First-principles data

DFT-PBE run on (11-20) hexagonal tungsten mononitride surface (P-6m2), t_film = 4.3 Å finished: density of electronic states g(E) within roughly 0.2 eV on either side of the Fermi level = 0.660 states/eV per atom
DFT (LDA) run on (001) α-sodium metavanadate surface, t_film = 8.4 Å finished: EA = 3.92 eV
DFT-PBEsol run on (101) Bi2Fe2Rb surface (I4/mmm), t_film = 10.5 Å finished: density of electronic states g(E) within roughly 0.2 eV on either side of the Fermi level = 0.625 states/eV per atom, DOS spin polarization near E_F = -17.60 %, maximum site-projected spin moment = 2.419 μB
MACE-MPA-0 (machine-learned potential) run on (11-20) Al2AsP surface (R-3m), t_film = 9.1 Å finished: E_surf = 0.74 J/m^2
LAK run on (100) AlAs3Ga2 surface (I-4m2), t_film = 10.2 Å finished: EA = 4.02 eV
DFT-PBEsol run on (11-20) Al3GaSb4 surface (R3m), t_film = 6.5 Å finished: work function φ = 4.84 eV
DFT (LDA) run on calcium iridate (Cmcm) (remark: doubtful) finished: maximum site-projected spin moment = 0.001 μB
AM05 run on CaGeSi (R3m) finished: density of electronic states g(E) within roughly 0.4 eV on either side of the Fermi level = 0.263 states/eV per atom
LAK run on HfO8Ru2Ta (C2/m) finished: density of electronic states g(E) within roughly 0.4 eV on either side of the Fermi level = 0.291 states/eV per atom, DOS spin polarization near E_F = -93.00 %, maximum site-projected spin moment = 1.199 μB
DFT-PBE run on Cr3CuN (Pm-3m) finished: cell volume per atom = 10.8 Å³ per atom
HSE06@PBE run on (110) zinc oxide surface (F-43m), t_film = 6.4 Å finished: EA = 4.50 eV; vs measured: ZnO (P63mc): electron affinity 4.5 eV
DFT-PBE run on (10-10) 4H-silicon carbide surface, film thickness: 10.7 Å, termination: H finished: EA = 2.43 eV
DFT (LDA) run on (001) alpha-cristobalite silica surface, t_film = 7.0 Å (remark: doubtful: it includes the strain energy of another functional's geometry) finished: E_surf = 2.22 J/m^2; vs measured: SiO2 (amorphous): mean surface energy 0.259 J/m² (296 K, surface enthalpy, dried precipitated silica gel, heat of solution calorimetry)
DFT-PBE run on (11-20) CSi5 surface (P3m1), t_film = 7.2 Å finished: density of electronic states g(E) within roughly 0.2 eV on either side of the Fermi level = 0.198 states/eV per atom
hybrid DFT (HSE06) run on As6BiGa6In2P (Imm2) (remark: doubtful: it includes the strain energy of another functional's geometry) finished: ΔE_mix vs. Amm2 InGa3As3Bi and Amm2 InGa3As3P = 8.270 meV atom⁻¹
DFT-PBE run on MoNbSe8W2 (Pmm2), Sb_W center (site 2 of 2), 1 of 4 replaced finished: density of electronic states g(E) within roughly 0.4 eV on either side of the Fermi level = 0.256 states/eV per atom
DFT-PBE run on molybdenum, (001)-oriented film, around 8 angstroms thick, outermost molybdenum swapped out for gold finished: calculated energy gap = 0.00 eV
DFT (LDA) run on Ge2Si2TiZr (F222) finished: density of electronic states g(E) within roughly 0.2 eV on either side of the Fermi level = 0.354 states/eV per atom
PBEsol+D3 run on Cd2ZnTe3 (Pm) finished: electron band mass = 0.07 mₑ
PET-OMAD-S+D3(BJ) (machine-learned potential) run on Hf2S3Se3Zr (Cm) finished: cell volume per atom = 21.5 Å³ per atom
PET-OMat-S (machine-learned potential) run on (11-20) CTaTi surface (R3m), t_film = 6.2 Å finished: E_surf = 2.95 J/m^2
DFT (r2SCAN) run on zinc-blende gallium arsenide finished: incompressibility = 74 GPa; vs measured: bulk modulus 75.4 GPa (single crystal, 298 K, from single-crystal elastic constants)
DFT-PBE run on PVZr (Pnma) (remark: doubtful: it includes the strain energy of another functional's geometry) finished: enthalpy of formation = -1.14 eV/atom
DFT-PBEsol run on (100) CoFeMn surface (I4mm), t_film = 5.6 Å finished: mean nearest-neighbour (NN) spacing = 2.370 Å, film thickness t from the outermost nuclear positions = 4.456 Å, minimum nearest-neighbour distance = 2.332 Å